Computed values

crystal & space group & system & functional & remark & result & experimental value \\
\hline
AgAl₃Ti₂ & R3̄m & neutral Heᵢ center, 24-atom cell, from the pure elements & MS-PBEl & doubtful: it includes the strain energy of another functional's geometry & ΔEf 2.98 eV & - \\
Ir₂RuSi₂ & P3̄m1 & Au_Ir center, 1 in 12 & optB88-vdW & - & electronic density of states near the Fermi level (within about 0.4 eV) 0.449 states/eV per atom & - \\
(112̄0)-oriented Al₂HfPd₄Ti surface & P6̄m2 & 8.4 Å film & DFT-PBEsol & - & surface energy σ 1.93 J/m^2 & - \\
(100)-oriented MoO₄Ta surface & I4₁md & 6.9 Å film & PBEsol+U & doubtful: it includes the strain energy of another functional's geometry & surface energy σ 1.25 J/m^2 & - \\
Y2Ni4Ge3Si & P-4m2 & - & GAM & - & electronic density of states near the Fermi level (within about 0.4 eV) 0.555 states/eV per atom & - \\
Sc₃Sn₂Zr₃ & Fmmm & - & DFT (r2SCAN) & - & formation enthalpy -0.42 eV/atom & - \\
BaSSe & Cmcm & - & rVV10 & - & computed widest band gap in the vicinity of the Fermi level 0.751 eV; computed energy gap between occupied and unoccupied states 0.751 eV & - \\
(100)-oriented BCr₂ surface & I4/mcm & 10.2 Å film & DFT-PBEsol & - & work function φ 3.94 eV & BCr2 (phase not stated): work function = 2.58 eV (298 K) \\
C₈Ta₇V & P1̄ & neutral Vac_Ta center (site 4 of 4), 32-atom cell, from the pure elements & DFT-PBEsol & - & ΔEf 4.95 eV & - \\
InGaP2 & R-3m & Cd substituting for In, 1 in 8 & DFT (LDA) & doubtful: it includes the strain energy of another functional's geometry & substitutional energy 0.44 eV & - \\
Mo2SSe2Te & P3m1 & neutral Te vacancy, 24-atom cell, from the pure elements & r²SCAN+rVV10 & - & ΔEf 2.01 eV & - \\
(010)-oriented AsGa₂InN₂ surface & Imm2 & 3.6 Å film & r²SCAN+rVV10 & - & work function φ 3.47 eV & - \\
PdPtScZr & - & (110)-oriented film, about 9 Å thick, with Ni for the outermost Pd & DFT (r2SCAN) & - & work function φ 3.55 eV & - \\
Al₂Ga₃InN₆ & C2 & - & DFT (r2SCAN) & - & electron effective mass 0.21 m0 & - \\
(010)-oriented double perovskite La₂O₆TiZn surface & - & 8.4 Å film & HSE12s & - & CBM depth below vacuum 2.03 eV & - \\
(010)-oriented HgSeTe₄Zn₄ surface & Cm & 4.3 Å film & HISS & - & CBM depth below vacuum 2.98 eV & - \\
MoN & P6₃/mmc & - & optB86b-vdW & - & electronic density of states near the Fermi level (within about 0.4 eV) 0.449 states/eV per atom & - \\
Ge₄SSe₄Sn & R3m & - & PET-OMAD-S (machine-learned potential) & - & bulk modulus 44 GPa & - \\
(112̄0)-oriented ClHOSr surface & P6₃mc & 10.3 Å film & hybrid DFT (HSE06) & - & computed electronic band gap 5.76 eV & - \\
CoPTi & Pnma & - & DFT (r2SCAN) & - & unit-cell parameter a 6.001 angstrom; lattice parameter b 3.532 angstrom; unit cell dimension c 6.788 angstrom; crystal density 6.360 g/cm^3; mean NN distance 2.323 angstrom; min. internuclear distance 2.232 angstrom & - \\
Ag₄As₂BaSb₂Sr₃ & Cm & - & DFT (r2SCAN) & - & cell volume per atom 27.6 Å³/atom & - \\
CoTeI & - & neutral Co vacancy in a sheet, 36-atom cell & DFT-PBEsol & - & cell spin magnetic moment 0.996 Bohr magnetons; maximum spin magnetic moment on a single atom 0.151 Bohr magnetons & - \\
Br₄Cu₂Zn & P4̄2m & - & PET-OMat-S+D3(BJ) (machine-learned potential) & - & formation enthalpy -0.68 eV/atom & - \\
(010)-oriented O₂Zr surface & C2/m & 11.8 Å film & DFT (LDA) & - & CBM depth below vacuum 3.15 eV & O2Zr (phase not stated): electron affinity = 2.5 eV \\